We ran DFT (r2SCAN) on calcium hafnate (CaHfO3) (C2/m, no. 12) and found that its enthalpy of formation is -3.56 eV/atom. In the lab, CaHfO3 (Pnma) shows a formation enthalpy of -425.1 kcal/mol (298 K).

When B1 Pb1 Ti3 (Pm-3m, no. 221) is calculated with DFT-LDA, the enthalpy of formation is -0.44 eV/atom.

When Al4 N3 P1 (P-43m, no. 215) is calculated with MS0, the enthalpy of formation is -1.07 eV/atom.

When Pt3 Sr1 Tl2 (P6/mmm, no. 191) is calculated with hybrid DFT (HSE06), the enthalpy of formation is -0.49 eV/atom.

We ran DFT (PBEsol) on Mg1 Pb4 S1 Se4 (R3m, no. 160) and found that its enthalpy of formation is -0.48 eV/atom.

When Mg2GeO4 (I-42d) is calculated with DFT (PBEsol), the enthalpy of formation is -2.33 eV/atom.

When Ge1 Ru1 Sn1 (F-43m, no. 216) is calculated with PET-OMat-S (machine-learned potential), the enthalpy of formation is 0.02 eV/atom.

We ran DFT (PBEsol) on La2RhCuC (P4/mmm) and found that its enthalpy of formation is -0.24 eV/atom.

We ran SOGGA on C1 Ge2 Pb1 Si3 Sn1 (Pm, no. 6) and found that its enthalpy of formation is 0.36 eV/atom.

When Hg2 Pb1 S1 Se1 Te1 (P2_1, no. 4) is calculated with WC (remark: doubtful: it includes the strain energy of another functional's geometry), the enthalpy of formation is -0.26 eV/atom.

We ran hybrid DFT (HSE06) on Hf1 Si2 W1 (Imm2, no. 44) and found that its enthalpy of formation is -0.20 eV/atom.

When Br5 Cl1 Cs2 In1 Na1 (I4mm, no. 107) is calculated with r²SCAN+D3(BJ), the enthalpy of formation is -1.86 eV/atom.